| compound | space group | case | theory | remark | result |
|---|---|---|---|---|---|
| cubic Rh₂CuO₄ | - | +0.5% biaxial strain in the (001) plane | DFT (PBEsol) | doubtful | mean density of states in a window of roughly ±0.4 eV centred on E_F 0.651 states/eV per atom; spin polarisation near the Fermi level -25.52 % |
| GaPtMn | P6₃/mmc | - | optB86b-vdW | - | mean density of states in a window of roughly ±0.2 eV centred on E_F 0.596 states/eV per atom; spin polarisation near the Fermi level -31.51 %; largest local magnetic moment (spin contribution) 3.298 μ_B |
| ordered WS₁.₂₅Se₀.₇₅ | Cm | Cm order with 25% unlike pairs | DFT (LDA) | doubtful: it includes the strain energy of another functional's geometry | formation energy -0.9 eV/atom |
| MoSeTe | R3m | - | PBE+D3(BJ) | - | total (electronic + ionic) dielectric constant 18 |